With DFT-PBEsol, we obtain for rutile TaO2 (P42/mnm) (-1.2% biaxial strain in the (110) plane) a density of electronic states g(E) within roughly 0.2 eV on either side of the Fermi level of 0.380 states/eV per atom, an E_strained − E_unstrained of 7.242 meV per atom and an avg. in-plane stress (+ = tension) of -8.168 GPa.

Calculations on Ta3Ru (P4/mmm) (-0.75% isotropic strain within the (001) plane) with DFT-r2SCAN yield a density of electronic states g(E) within roughly 0.2 eV on either side of the Fermi level of 0.383 states/eV per atom, an avg. Fermi velocity vF of 6.095 10⁵ m/s, an E_strained − E_unstrained of 2.528 meV per atom and an avg. in-plane stress (+ = tension) of -3.082 GPa.

With LAK, we obtain for BaMoSe3 (P6_3/mmc) (remark: doubtful) a density of electronic states g(E) within roughly 0.2 eV on either side of the Fermi level of 0.383 states/eV per atom.

Calculations on Ir7Sn (Fm-3m) (uniaxial [110] strain of +2.4%) with MVS yield a density of electronic states g(E) within roughly 0.2 eV on either side of the Fermi level of 0.666 states/eV per atom.

Calculations on TiPt2Al (P4/mmm) with DFT-HSE06 yield a density of electronic states g(E) within roughly 0.2 eV on either side of the Fermi level of 0.357 states/eV per atom and an avg. Fermi velocity vF of 5.448 10⁵ m/s.

With HISS+SOC, we obtain for CsHg (P-1) a density of electronic states g(E) within roughly 0.2 eV on either side of the Fermi level of 0.621 states/eV per atom.

Calculations on Ir3AgCu2Al2 (Pmmm) with r2SCAN+rVV10 yield a density of electronic states g(E) within roughly 0.2 eV on either side of the Fermi level of 0.411 states/eV per atom.

Calculations on Fe8Co (I4/mmm) with DFT-r2SCAN yield a density of electronic states g(E) within roughly 0.2 eV on either side of the Fermi level of 0.627 states/eV per atom, a spin polarization P close to the Fermi level of -64.54 % and a maximum local spin moment of 2.767 μB.